Task: estimate the detailed balance with unit sticking on RPBE//rev-vdW-DF2 result for F(ads) on tetragonal WSi2(112), Si-terminated (remark: the same calculation in rev-vdW-DF2 missed its lab check on binding energies).
Answer: base-10 logarithm of the desorption rate constant in s⁻¹ at 200 °C -40.9, base-10 logarithm of the desorption rate constant in s⁻¹ at 300 °C -31.2 and base-10 logarithm of the desorption rate constant in s⁻¹ at 400 °C -24.4

Task: estimate the detailed balance with unit sticking on rev-vdW-DF2 result for SiO adsorbed on Rh(111) (remark: this method missed its lab check on binding energies).
Answer: base-10 logarithm of the desorption rate constant in s⁻¹ at 200 °C -14.2, base-10 logarithm of the desorption rate constant in s⁻¹ at 300 °C -9.0 and base-10 logarithm of the desorption rate constant in s⁻¹ at 400 °C -5.4

Task: estimate the detailed balance with unit sticking on rev-vdW-DF2 result for CH3NC(CH3)NCH2 adsorbed on Al-terminated RuAl(100) (remark: this method missed its lab check on binding energies).
Answer: base-10 logarithm of the desorption rate constant in s⁻¹ at 200 °C -16.0, base-10 logarithm of the desorption rate constant in s⁻¹ at 300 °C -9.8 and base-10 logarithm of the desorption rate constant in s⁻¹ at 400 °C -5.5

Q: What does detailed balance with unit sticking on r²SCAN+rVV10//rev-vdW-DF2 give for CHCCHCHCCH_ads on molybdenum (111) (remark: the same calculation in rev-vdW-DF2 missed its lab check on binding energies)?
A: The base-10 logarithm of the desorption rate constant in s⁻¹ at 200 °C is -63.9, the base-10 logarithm of the desorption rate constant in s⁻¹ at 300 °C is -49.1 and the base-10 logarithm of the desorption rate constant in s⁻¹ at 400 °C is -38.8.

Task: estimate the detailed balance with unit sticking on RPBE//rev-vdW-DF2 result for AlCp adsorbed on Al-terminated Al3Ti(110) (remark: the same calculation in rev-vdW-DF2 missed its lab check on binding energies).
Answer: base-10 logarithm of the desorption rate constant in s⁻¹ at 200 °C 3.1, base-10 logarithm of the desorption rate constant in s⁻¹ at 300 °C 5.3 and base-10 logarithm of the desorption rate constant in s⁻¹ at 400 °C 6.8

Task: estimate the detailed balance with unit sticking on r²SCAN+rVV10//rev-vdW-DF2 result for CH2CHCHCHCCH on Al-terminated θ-CuAl2(001) (remark: the same calculation in rev-vdW-DF2 missed its lab check on binding energies).
Answer: base-10 logarithm of the desorption rate constant in s⁻¹ at 200 °C -17.8, base-10 logarithm of the desorption rate constant in s⁻¹ at 300 °C -11.1 and base-10 logarithm of the desorption rate constant in s⁻¹ at 400 °C -6.5

Q: What does detailed balance with unit sticking on r²SCAN+rVV10//rev-vdW-DF2 give for cyclo[CH(CH(CH3)2)CH2CH2CH(CH3)CH2CH2] adsorbed on Ru(10-15) (remark: the same calculation in rev-vdW-DF2 missed its lab check on binding energies)?
A: The base-10 logarithm of the desorption rate constant in s⁻¹ at 200 °C is -1.2, the base-10 logarithm of the desorption rate constant in s⁻¹ at 300 °C is 2.1 and the base-10 logarithm of the desorption rate constant in s⁻¹ at 400 °C is 4.3.

Q: What does detailed balance with unit sticking on rev-vdW-DF2 give for surface-bound SiH2F2 on silicon-terminated NiSi2(111) (remark: this method missed its lab check on binding energies)?
A: The base-10 logarithm of the desorption rate constant in s⁻¹ at 200 °C is 13.2, the base-10 logarithm of the desorption rate constant in s⁻¹ at 300 °C is 13.5 and the base-10 logarithm of the desorption rate constant in s⁻¹ at 400 °C is 13.6.

Task: estimate the detailed balance with unit sticking on r²SCAN+rVV10//rev-vdW-DF2 result for surface-bound SiCl2F2 on silicon-terminated CoSi2(111) (remark: the same calculation in rev-vdW-DF2 missed its lab check on binding energies).
Answer: base-10 logarithm of the desorption rate constant in s⁻¹ at 200 °C 13.0, base-10 logarithm of the desorption rate constant in s⁻¹ at 300 °C 13.4 and base-10 logarithm of the desorption rate constant in s⁻¹ at 400 °C 13.7

Q: What does detailed balance with unit sticking on rev-vdW-DF2 give for cyclo[CH(SiCl3)CHCHCHCH] adsorbed on Co/Si-terminated CoSi(100) (remark: this method missed its lab check on binding energies)?
A: The base-10 logarithm of the desorption rate constant in s⁻¹ at 200 °C is 2.4, the base-10 logarithm of the desorption rate constant in s⁻¹ at 300 °C is 5.2 and the base-10 logarithm of the desorption rate constant in s⁻¹ at 400 °C is 7.1.

Q: What does detailed balance with unit sticking on rev-vdW-DF2 give for N2O_ads on copper (111) (remark: this method missed its lab check on binding energies)?
A: The base-10 logarithm of the desorption rate constant in s⁻¹ at 200 °C is 12.8, the base-10 logarithm of the desorption rate constant in s⁻¹ at 300 °C is 12.9 and the base-10 logarithm of the desorption rate constant in s⁻¹ at 400 °C is 13.0.

Q: What does detailed balance with unit sticking on rev-vdW-DF2 give for CH3F adsorbed on Al/Ir-terminated IrAl(110) (remark: this method missed its lab check on binding energies)?
A: The base-10 logarithm of the desorption rate constant in s⁻¹ at 200 °C is 12.2, the base-10 logarithm of the desorption rate constant in s⁻¹ at 300 °C is 12.6 and the base-10 logarithm of the desorption rate constant in s⁻¹ at 400 °C is 12.8.

Q: What does detailed balance with unit sticking on r²SCAN+rVV10//rev-vdW-DF2 give for C2H2 adsorbed on W(110) (remark: the same calculation in rev-vdW-DF2 missed its lab check on binding energies)?
A: The base-10 logarithm of the desorption rate constant in s⁻¹ at 200 °C is -35.8, the base-10 logarithm of the desorption rate constant in s⁻¹ at 300 °C is -26.5 and the base-10 logarithm of the desorption rate constant in s⁻¹ at 400 °C is -20.1.

Task: estimate the detailed balance with unit sticking on RPBE//rev-vdW-DF2 result for HCHO adspecies on the Si-terminated (011) surface of IrSi (cell axes b < a < c) (remark: the same calculation in rev-vdW-DF2 missed its lab check on binding energies).
Answer: base-10 logarithm of the desorption rate constant in s⁻¹ at 200 °C 5.8, base-10 logarithm of the desorption rate constant in s⁻¹ at 300 °C 7.8 and base-10 logarithm of the desorption rate constant in s⁻¹ at 400 °C 9.2

Q: What does detailed balance with unit sticking on optB88-vdW//rev-vdW-DF2 give for CH2CHCCH adsorbed on Al/Co-terminated CoAl(110) (remark: the same calculation in rev-vdW-DF2 missed its lab check on binding energies)?
A: The base-10 logarithm of the desorption rate constant in s⁻¹ at 200 °C is -11.0, the base-10 logarithm of the desorption rate constant in s⁻¹ at 300 °C is -5.7 and the base-10 logarithm of the desorption rate constant in s⁻¹ at 400 °C is -2.0.

Task: estimate the detailed balance with unit sticking on r²SCAN+rVV10//rev-vdW-DF2 result for SiH2Cl2* on Si-terminated TiSi2(021) (C49 phase, cell with a < c < b) (remark: the same calculation in rev-vdW-DF2 missed its lab check on binding energies; some starts fell apart, so it may be short-lived).
Answer: base-10 logarithm of the desorption rate constant in s⁻¹ at 200 °C 12.7, base-10 logarithm of the desorption rate constant in s⁻¹ at 300 °C 13.1 and base-10 logarithm of the desorption rate constant in s⁻¹ at 400 °C 13.3